DFT results

PBEsol on r2SCAN geometries gives rhenium impurity atoms dissolved in AlSc (space group Pm-3m) (rich limits from the elemental reference phases or the onset of spontaneous vacancy formation, neglecting secondary compound phases) (remark: the same calculation in r2SCAN missed its lab check; this route is in doubt) an equilibrium activation energy of diffusion by Sc vacancies, from its most stable site (Sc-rich) of 5.34 eV and an equilibrium activation energy of diffusion by Sc vacancies, from its most stable site (Al-rich) of 2.54 eV.

PBEsol on HSE06 geometries gives a S-for-O substitution neighboring a Mg-for-Ga substitution in beta-Ga2O3 (charge 0, spin 1/2, on the O site with 3 Ga at a mean 1.91 Å and the Ga site with 6 O at a mean 2.00 Å, about C1 symmetry, nucleus: S with 2 Ga at 2.21 to 2.33 Å, 1 O at 2.49 Å and 1 Mg at 2.55 Å, part of the defect and with the most spin) (remark: this charge is never the stable one) a quadrupole coupling eQVzz/h of ³³S of -25.3 MHz and a net spin on the atom (in its Voronoi cell) of 0.525 electrons.

r²SCAN predicts that Br bound to the Ni vacancy in Al3Ni2 (space group P-3m1) (Br in 7-fold Al coordination) has a shortest Br-Al distance of 2.24 Å and a distance of Br from the nearest ideal Ni site (a vacated one) of 0.61 Å.

r2SCAN with HSE06 band edges gives a Cr-for-Mg substitution in ordered Mg0.25Zn0.75Se (space group P-43m) (ordered alloy, chemical potentials referenced to the elemental phases) (remark: not checked against measurements) a formation energy with Fermi level in mid gap of 2.25 eV and a most stable charge with Fermi level in mid gap of 0.00 e.

r2SCAN-D4/SMD//B3LYP-D4 predicts that H3PO4-mediated Si–O bond scission in the SiO2 model cluster Si(OH)3-OSiH3 in water (plus 2 explicit H2O, etchant conc. 1 M, proceeding associatively) (remark: this method missed its lab check) has a Gibbs energy barrier at 25 °C (largest rise from the reactants or any minimum reached first) of 60.5 kJ/mol and a log10 of the Eyring rate per bond in s⁻¹ (25 °C, 1 mol/L of etchant) of 2.2.

PBEsol gives the Mg_n cluster (n = 2) adsorbed on a 1T-phase PtSe2 monolayer (lowest-energy isomer identified, without surface reaction) (remark: the same calculation in r2SCAN+rVV10 missed its lab check) a binding energy per atom against isolated adatoms (positive if bound) of 0.00 eV, an energy to detach one atom as an isolated adatom of -0.01 eV, an energy per atom relative to the bulk metal of 0.76 eV and a binding energy per atom against free atoms (positive if bound) of 0.96 eV.

PBEsol ΔSCF on r2SCAN+rVV10 geometries predicts that a C atom (bonded to H, 2 C and Ru, and to Ru of the surface) of intact adsorbed RuCp2 on Ru(0001) (clean surface) (θ = 0.99 nm⁻²) (remark: not checked against measurements; partly dissociated, with a bond stretched by over 18%) has a core-level C 1s binding-energy shift (relative to C bonded to H, 2 C and Ru in gaseous RuCp2, after adding the adsorbate-free surface's work function) of -0.61 eV.

PBEsol gives the band of the rock of CH3 bonded to C (mixed with the rock of CH3 bonded to N; the lower in wavenumber of 2 such; one mode per cell) at the reacting site after the step O-H* + (O)2Hf(NEtMe)2* → (O)3Hf(NEtMe)* + HNEtMe (earlier: Hf(NEtMe)4 binds at O-H and loses NEtMe as HNEtMe, then the grafted group loses NEtMe as HNEtMe to another O-H) on amorphous SiO2 with 4.1 OH per nm² (1.5 nm² cell) (remark: not checked against measurements; one small patch, and a learned potential made the glass; the product may have lower forms; rough, from few k-points) an infrared intensity (per cell, summed over both in-plane directions) of 12 km/mol.

r²SCAN predicts that Sc on Si's site next to a vacancy of C in 4H-SiC (space group P63mc) (in its lowest form at each charge) (remark: not checked against measurements) has a relaxation volume (charge +1, Fermi level at the valence band top) of 5.1 Å³, a relaxation volume (charge +1, Fermi level at the conduction band bottom) of 5.5 Å³, a slope of the formation energy with tensile biaxial strain in the (001) plane (charge +1, Fermi level at the valence band top) of -206 meV/%, a slope of the formation energy with tensile strain under uniaxial stress along [100] (charge +1, Fermi level at the valence band top, minimum over orientations) of -97 meV/% and a slope of the formation energy with tensile strain under uniaxial stress along [100] (charge +1, Fermi level at the valence band top, maximum over orientations) of -53 meV/%.

r²SCAN gives extra Ag atom at an interstitial site near the amorphous Al2O3/amorphous InGa3Zn2O8 interface (a-InGa3Zn2O8, 1.5 Å from interface 2, bonding 4 O (charge +3) / 3 O + 1 Zn (charge +1)) (remark: one site in one model; includes a wider rearrangement of the stack; the defect moves or rebonds away from this site; not converged with the cell's size) an effective correlation energy U (charge +2) of -0.02 eV.

HSE06 ΔSCF on r2SCAN geometries gives a missing O atom neighboring a F-for-O substitution in cubic O3Sc2 (space group Ia-3) (charge -1, atom: F with 4 Sc at 2.14 to 2.55 Å and 4 O at 2.67 to 2.76 Å, part of the defect) (remark: such values missed their lab check, which had only other elements) a core-level F 1s binding-energy shift (relative to F on O's site at charge +1) of -0.89 eV.

harmonic transition-state theory on optB88-vdW//rev-vdW-DF2 predicts that N2H4* → 2 NH2* on acac-precovered Ir(111) (3.1 acac/nm²) (1.61 nm² cell, acac: acetylacetonate) (remark: the same calculation in rev-vdW-DF2 missed its lab check on clean surfaces' barriers; the layer rearranges into a lower form than its reference; the layer has a lower arrangement that the search missed; the search may have missed a lower arrangement of the layer) has a log10 of the backward rate constant in s⁻¹ (300 °C, per site at unit coverages) of 7.9.